formula	symmetry	functional	remark	relative energy E_rel (reference: C2221 ordering) [meV atom⁻¹]
In₃PAs₂	C222	r2SCAN+rVV10	doubtful: it includes the strain energy of another functional's geometry	1.205